Computed values

We ran HSE06 on GeB31CN31 (R3m) and found that its calculated band-gap energy is 5.23 eV.
We ran r²SCAN+rVV10 on V3Te2Br4 (P-3m1) and found that its calculated band-gap energy is 0.00 eV.
We ran r2SCAN on LaAg3Al4O12 (Im-3) and found that its calculated band-gap energy is 1.51 eV.
We ran r2SCAN on Au2Pd (P-3m1) and found that its calculated band-gap energy is 0.00 eV.
We ran r²SCANh on Al23Y11Ge2N36 (P1) and found that its calculated band-gap energy is 2.37 eV.
We ran HSE06 on ZrPt2Ba3O9 (P63/mmc) and found that its calculated band-gap energy is 3.69 eV.
We ran r2SCAN on BeHgSe2 (I-42d) and found that its calculated band-gap energy is 1.37 eV.
When AlSr3LiSb2Se2 (P21/c) is calculated with r²SCAN+rVV10, the calculated band-gap energy is 1.06 eV.
When ScZnCuS3 (R3m) is calculated with r2SCAN, the calculated band-gap energy is 1.17 eV.
When CsSe3S3 (P-1) is calculated with HSE06, the calculated band-gap energy is 1.69 eV.
We ran r2SCAN on RaGe4O9 (P-6c2) and found that its calculated band-gap energy is 3.60 eV.
When VS3 (P21/m) is calculated with HSE06, the calculated band-gap energy is 1.54 eV.
When InMgBO4 warwickite is calculated with HSE06, the calculated band-gap energy is 5.06 eV.
When IrGa2Bi3O9 (P-3) is calculated with QSGW, the calculated band-gap energy is 2.95 eV.
When KBa2Mg2Mn3As5 (P4/nmm) is calculated with HSE06, the calculated band-gap energy is 1.06 eV.
We ran an optimally tuned hybrid with spin-orbit coupling on ordered MgSe0.2S0.8 (R3m) and found that its calculated band-gap energy is 4.19 eV.
We ran HSE06 on AuAgRaGeS4 (P21212) and found that its calculated band-gap energy is 2.10 eV.
When Ni2Pr2I (P63/mmc) is calculated with r2SCAN (remark: 4f levels left out), the calculated band-gap energy is 0.00 eV.
We ran HSE06 on InTlO2 (R-3m) and found that its calculated band-gap energy is 1.36 eV.
When SnPtTe (Pbca) is calculated with r2SCAN, the calculated band-gap energy is 0.00 eV.
When Mo2HgCaO8 (P21/c) is calculated with HSE06, the calculated band-gap energy is 4.09 eV.
We ran DD-RSH-CAM with spin-orbit coupling on PbAl2O4 (lead aluminate) (Cm) and found that its calculated band-gap energy is 5.35 eV.
We ran HSE06 on AlLaSr2O5 (Fmmm) and found that its calculated band-gap energy is 5.02 eV.
We ran HSE06 on ordered MgTe0.5Se0.5 (P-4m2) and found that its calculated band-gap energy is 2.84 eV.